DFT results

Compound  System  Theory  Remark  Result
InIr on top of HfO2  -  r2SCAN meta-GGA  a learned potential made the glass  workfunction of the detached gate metal 4.095 eV; work of adhesion Wad for rigid separation 0.814 J/m^2
CaHf on top of HfO2  -  r²SCAN with HSE06 band edges  a learned potential made the glass; doubtful  p-type Schottky barrier height 4.613 eV
monolayer phosphorene on TaN(100)  -  r²SCAN+rVV10 with HSE06 band edges  the sheet didn't stay whole; this method failed a lab check: a barrier's change between two contacts, against spectra  n-type Schottky barrier height 0.387 eV; p-type Schottky barrier height 1.13 eV
corundum-type Al2O3(11−20)–CuZn(110) interface  -  r²SCAN+rVV10  this method failed a lab check: a work of adhesion's change between two substrates  ideal work of separation (W_sep) 1.00 J/m^2; min(W_sep, 2γ_metal) 1.00 J/m^2; contact angle (CA) 112 degrees
I41/amd Sn(100) on P4/nmm InBi(102)  -  r²SCAN+rVV10  -  separation work 0.55 J/m^2; minimum atom–atom distance between film and substrate 2.91 Å; CPD -0.05 eV
SiO2(100) [I-42d] contacted by Cu3Sn(100) [Pmmn]  -  r²SCAN+rVV10 with HSE06 band edges  this method failed a lab check: a barrier's change between two metals on one substrate  n-type Schottky barrier height 3.07 eV; p-type Schottky barrier height 4.76 eV
Cmcm LaRh(010) on Pnnm InS(100)  -  r²SCAN+rVV10 with HSE06 band edges  this method failed a lab check: a barrier's change between two metals on one substrate  n-type Schottky barrier height 0.04 eV; p-type Schottky barrier height 1.85 eV
Ca2Nb2O7(110) [Fd-3m]/CdS(110) [F-43m] heterojunction  -  r²SCAN+rVV10 with HSE06 band edges  -  valence-band edge of Ca2Nb2O7 above that of CdS 0.35 eV; conduction-band edge of Ca2Nb2O7 above that of CdS 1.16 eV
crystalline WZr on top of HfO2  -  r2SCAN meta-GGA  a learned potential made the glass  workfunction of the detached gate metal 3.469 eV; work of adhesion Wad for rigid separation 3.143 J/m^2
Pt dopant on the interfacial Ti site of the Ti5Si3(10-11)/Si(001) contact  1.69×10¹⁴ atoms/cm²  HSE06 hybrid DFT  another sort of site lies lower; a nearly equal site gives another shift; an idealized interface; the same calculation in r2SCAN failed its lab check  dopant-induced shift of the electron Schottky barrier 0.37 eV
YAg contact on GaAs(001)  -  r²SCAN with HSE06 band edges  this method failed its lab check  n-type Schottky barrier height 0.44 eV; p-type Schottky barrier height 0.79 eV
VPd2 contact on α-Ga2O3(0001)  -  r²SCAN with HSE06 band edges  this method failed its lab check  n-type Schottky barrier height 0.62 eV; p-type Schottky barrier height 4.00 eV
YPd3(110) [Pm-3m]/HfO2(110) [Pca2_1] interface  -  r²SCAN+rVV10  this method failed a lab check: work of separation  separation work 1.71 J/m^2
2D heterostructure SnS/ZrNI  -  r²SCAN+rVV10 with HSE06 band edges  -  conduction-band edge of SnS above that of ZrNI 1.299 eV
I4/mmm MoSi2(101) on Pnma LaYO3(001)  -  r²SCAN+rVV10 with HSE06 band edges  this method failed a lab check: a barrier's change between two metals on one substrate  n-type Schottky barrier height 2.26 eV; p-type Schottky barrier height 4.09 eV
Ho contact on ZnSe(110)  -  r2SCAN meta-GGA  -  interface energy E_int -4.43 J/m^2